Computed values

When Cd on Mg's site in MgZnO2 in Pmc21 (an ordered alloy, with the pure elements as reservoirs) is calculated with r2SCAN with HSE06 band edges (remark: not checked against measurements), the formation energy (E$_{F}$ = E$_{g}$/2) is 3.58 eV and the q minimizing the formation energy E$_{f}$(q) at E$_{F}$ = E$_{g}$/2 above the VBM is 0.00 e.

We ran r2SCAN with HSE06 band edges on zirconium replacing magnesium (Zr$_{\mathrm{Mg}}$) in MgZn$_{3}$Se$_{4}$ in P$\bar{4}$3m (chemically ordered alloy, elemental reservoirs (Δμ$_{i}$ = 0 for all species)) (remark: not checked against measurements) and found that its formation energy (E$_{F}$ = E$_{g}$/2) is 0.89 eV and its q minimizing the formation energy E$_{f}$(q) at E$_{F}$ = E$_{g}$/2 above the VBM is 2 e.

When a lithium interstitial defect (Li$_{\mathrm{i}}$) in macedonite (PbTiO$_{3}$) (using elemental reference phases for the atomic chemical potentials) is calculated with HSE06 (remark: a lower state may be missing; not checked against measurements), the formation energy (E$_{F}$ = E$_{g}$/2) is -1.18 eV, the q minimizing the formation energy E$_{f}$(q) at E$_{F}$ = E$_{g}$/2 above the VBM is 1 e and the energy of formation for net charge +1 with the electron chemical potential at the VBM is -2.73 eV.

We ran r2SCAN with HSE06 band edges on silver replacing aluminum (Ag$_{\mathrm{Al}}$) in rhombohedral perovskite LaAlO$_{3}$ (using elemental reference phases for the atomic chemical potentials) (remark: not checked against measurements) and found that its formation energy (E$_{F}$ = E$_{g}$/2) is 10.41 eV and its q minimizing the formation energy E$_{f}$(q) at E$_{F}$ = E$_{g}$/2 above the VBM is -1 e.

When nickel replacing zinc (Ni$_{\mathrm{Zn}}$) in MgZnSe$_{2}$ in P$\bar{4}$m2 (chemically ordered alloy, elemental reservoirs (Δμ$_{i}$ = 0 for all species)) is calculated with r2SCAN+rVV10 with HSE06 band edges (remark: not checked against measurements), the formation energy (E$_{F}$ = E$_{g}$/2) is 1.53 eV and the q minimizing the formation energy E$_{f}$(q) at E$_{F}$ = E$_{g}$/2 above the VBM is 0.00 e.

We ran r2SCAN with HSE06 band edges on vanadium replacing aluminum in zinc-blende AlP (using elemental reference phases for the atomic chemical potentials) (remark: not checked against measurements) and found that its formation energy (E$_{F}$ = E$_{g}$/2) is 1.16 eV and its q minimizing the formation energy E$_{f}$(q) at E$_{F}$ = E$_{g}$/2 above the VBM is 0.00 e.

When Bi on In's site in In3AlAs4 in P-43m (an ordered alloy, with the pure elements as reservoirs) is calculated with rev-vdW-DF2 with HSE06 band edges (remark: not checked against measurements), the formation energy (E$_{F}$ = E$_{g}$/2) is 1.48 eV and the q minimizing the formation energy E$_{f}$(q) at E$_{F}$ = E$_{g}$/2 above the VBM is 1 e.

We ran HSE06 on Pb on Al's site in alpha-AlF3 in R-3c (with the pure elements as reservoirs) (remark: not checked against measurements) and found that its formation energy (E$_{F}$ = E$_{g}$/2) is 8.82 eV, its q minimizing the formation energy E$_{f}$(q) at E$_{F}$ = E$_{g}$/2 above the VBM is -1 e, its energy of formation for net charge +1 with the electron chemical potential at the VBM is 4.73 eV, its energy of formation for net charge 0 with the electron chemical potential at the VBM is 9.04 eV and its energy of formation for net charge -1 with the electron chemical potential at the VBM is 14.09 eV.

When bismuth replacing zirconium (Bi$_{\mathrm{Zr}}$) in antiferroelectric PbZrO$_{3}$ (using elemental reference phases for the atomic chemical potentials) is calculated with r2SCAN with HSE06 band edges (remark: not checked against measurements), the formation energy (E$_{F}$ = E$_{g}$/2) is 7.89 eV and the q minimizing the formation energy E$_{f}$(q) at E$_{F}$ = E$_{g}$/2 above the VBM is -1 e.

We ran rev-vdW-DF2 with HSE06 band edges on tin replacing antimony (Sn$_{\mathrm{Sb}}$) in Al$_{4}$Sb$_{3}$As in P$\bar{4}$3m (chemically ordered alloy, elemental reservoirs (Δμ$_{i}$ = 0 for all species)) (remark: not checked against measurements) and found that its formation energy (E$_{F}$ = E$_{g}$/2) is 1.07 eV and its q minimizing the formation energy E$_{f}$(q) at E$_{F}$ = E$_{g}$/2 above the VBM is -1 e.

We ran HSE06 on bismuth replacing titanium (Bi$_{\mathrm{Ti}}$) in tetragonal BaTiO$_{3}$ (using elemental reference phases for the atomic chemical potentials) (remark: the perfect host is probably unstable at 0 K; a hybrid suits this metal reservoir poorly; not checked against measurements) and found that its formation energy (E$_{F}$ = E$_{g}$/2) is 7.91 eV, its q minimizing the formation energy E$_{f}$(q) at E$_{F}$ = E$_{g}$/2 above the VBM is 1 e, its energy of formation for net charge +1 with the electron chemical potential at the VBM is 6.24 eV and its energy of formation for net charge -1 with the electron chemical potential at the VBM is 9.89 eV.

When sodium replacing aluminum (Na$_{\mathrm{Al}}$) in Ga$_{7}$AlAs$_{8}$ in F$\bar{4}$3m (chemically ordered alloy, elemental reservoirs (Δμ$_{i}$ = 0 for all species)) is calculated with rev-vdW-DF2 with HSE06 band edges (remark: not checked against measurements), the formation energy (E$_{F}$ = E$_{g}$/2) is 2.53 eV and the q minimizing the formation energy E$_{f}$(q) at E$_{F}$ = E$_{g}$/2 above the VBM is -2 e.

We ran rev-vdW-DF2 with HSE06 band edges on platinum replacing lanthanum (Pt$_{\mathrm{La}}$) in bixbyite La$_{2}$O$_{3}$ (24d site, coordinated by 6 O at 2.45 Å on average, elemental reservoirs) (remark: not checked against measurements) and found that its formation energy (E$_{F}$ = E$_{g}$/2) is 8.84 eV and its q minimizing the formation energy E$_{f}$(q) at E$_{F}$ = E$_{g}$/2 above the VBM is -1 e.

When interstitial Pd in wurtzite CdS in P63mc (with the pure elements as reservoirs) is calculated with HSE06 (remark: a lower state may be missing; a hybrid suits this metal reservoir poorly; not checked against measurements), the formation energy (E$_{F}$ = E$_{g}$/2) is 1.03 eV, the q minimizing the formation energy E$_{f}$(q) at E$_{F}$ = E$_{g}$/2 above the VBM is 0.00 e, the energy of formation for net charge +2 with the electron chemical potential at the VBM is 0.08 eV, the energy of formation for net charge +1 with the electron chemical potential at the VBM is 0.18 eV and the energy of formation for net charge 0 with the electron chemical potential at the VBM is 1.03 eV.

When molybdenum replacing gallium (Mo$_{\mathrm{Ga}}$) in luzonite Ga$_{3}$AlAs$_{4}$ (chemically ordered alloy, elemental reservoirs (Δμ$_{i}$ = 0 for all species)) is calculated with HSE06 (remark: a hybrid suits this metal reservoir poorly; not checked against measurements), the formation energy (E$_{F}$ = E$_{g}$/2) is 2.79 eV, the q minimizing the formation energy E$_{f}$(q) at E$_{F}$ = E$_{g}$/2 above the VBM is 1 e, the energy of formation for net charge +1 with the electron chemical potential at the VBM is 1.95 eV, the energy of formation for net charge 0 with the electron chemical potential at the VBM is 2.80 eV and the energy of formation for net charge -1 with the electron chemical potential at the VBM is 4.17 eV.

We ran rev-vdW-DF2 with HSE06 band edges on gold replacing molybdenum (Au$_{\mathrm{Mo}}$) in 3R-MoS$_{2}$ in R3m (using elemental reference phases for the atomic chemical potentials) (remark: not checked against measurements) and found that its formation energy (E$_{F}$ = E$_{g}$/2) is 6.85 eV and its q minimizing the formation energy E$_{f}$(q) at E$_{F}$ = E$_{g}$/2 above the VBM is -1 e.